Computed values

| compound | case | functional | remark | transition-state energy relative to the gas-phase reactant [eV] |
|---|---|---|---|---|
| acac dissociation from adsorbed Rh(acac)(CO)₂ into Rh(CO)₂* + acac* on Al-precovered Rh(111) (11.4 Al/nm²) | 1.57 nm² cell, acac: acetylacetonate | optB88-vdW//rev-vdW-DF2 | the same calculation in rev-vdW-DF2 missed its lab check on clean surfaces' barriers; the layer has a lower arrangement that the search missed; the barrier may be far too high, as the path may not begin at the reactant's lowest pose; the surface itself rearranges; the layer rearranges into a higher form than its reference, and a lower one may exist; the search may have missed a lower arrangement of the layer | -3.84 |